Simulation summary

CrMoPd8 (P4/m) by WC (remark: not the ground state) → net magnetization 0.28 μB/atom
AgGeV (P4/nmm) by SevenNet-l3i5 (machine-learned potential) → volume 16.1 Å³/atom
TiCr2 (Fd-3m), +3.38% shear strain between [001] and [110] by HSE12 → DOS near E_F (about ±0.2 eV) 0.290 states/eV per atom, elastic strain energy 4.595 meV per atom, stress in shear 3.449 GPa
BaSe2Zr (P63/mmc) by SevenNet-l3i5 (machine-learned potential) → lowest zone-center optical phonon frequency (negative if imaginary) 50.11 cm⁻¹
AgNaSn2Cl6 (R3) by DFT (PBEsol) → volume 27.4 Å³/atom
Cd2MgS3 (Immm) by HSE06 hybrid DFT → theoretical energy gap 1.67 eV
Au2Al (C2/m) by HSE06 hybrid DFT (remark: without LO-TO splitting) → top zone-centre optical mode 287 cm⁻¹
LiCu2BiS4 (I-42m) by PET-MAD-S 1.6 (machine-learned potential) (remark: without LO-TO splitting) → top zone-centre optical mode 386 cm⁻¹
Li2MgSe3SnTe (Cm) by PET-OMat-S (machine-learned potential) → K_0 30 GPa
BeCd2Se3 (P3m1) by r2SCAN meta-GGA (remark: without LO-TO splitting) → top zone-centre optical mode 547 cm⁻¹
Sc2O3 (scandium(III) oxide) (R-3c) by r2SCAN meta-GGA → Γ-point frequency of the computational cell's topmost phonon branch 649.3 cm⁻¹
ordered Sn0.5Ge0.25Si0.25 (R3m), -1.5% biaxial strain in the (0001) plane by HSE06 hybrid DFT → theoretical lowest direct band-gap energy E_dir 0.624 eV